[LC-ωPBE-D3(BJ)/SMD//B3LYP-D4] the aqueous cleavage of the Ti-O bond of Ti(OSiH3)2(OH)-OSiH3 (a cluster model of a silicate of Ti) by F⁻, 3 further explicit waters, etchant at 1 mol/L, a path on which the metal first binds the new group (remark: this method missed its lab check; includes the metal's uptake of water; the metal may hold too few waters; forms with a further bridge, which can be much lower, were left out): Gibbs energy of the reactant complex relative to the separated reactants (25 °C) = 27.4 kJ/mol, Gibbs energy of the first transition state relative to the separated reactants (Ti-F forms, 25 °C) = 28.3 kJ/mol, Gibbs energy of the first intermediate relative to the separated reactants (with the bond whole and a new group other than water on the metal, 25 °C) = 0.2 kJ/mol, Gibbs energy of the second transition state relative to the separated reactants (H transfer, 25 °C) = 32.3 kJ/mol, Gibbs energy of the second intermediate relative to the separated reactants (with the bond whole and a new group other than water on the metal, 25 °C) = 18.8 kJ/mol, Gibbs energy of the product complex relative to the separated reactants (25 °C) = 15.2 kJ/mol
[ωB97M-V/SMD//B3LYP-D4] cleavage of Si-O in Si(OSiH₃)₂(OH)-OH by OH⁻ in water, Si(OSiH₃)₂(OH)-OH being a cluster model of SiO₂, 3 additional explicit water molecules, 1 M etchant, associative mechanism (remark: this method missed its lab check): Gibbs energy of the reactant complex relative to the separated reactants (25 °C) = -14.3 kJ/mol, Gibbs energy of the first transition state relative to the separated reactants (Si-O forms and H transfer, 25 °C) = 41.7 kJ/mol, Gibbs energy of the intermediate relative to the separated reactants (adduct, 25 °C) = 6.1 kJ/mol, Gibbs energy of the second transition state relative to the separated reactants (Si-O breaks and H transfer, 25 °C) = 39.4 kJ/mol, Gibbs energy of the product complex relative to the separated reactants (25 °C) = -11.5 kJ/mol